SnGe2C4Si (Aem2)
functional: HSE
theoretical band gap: 2.13 eV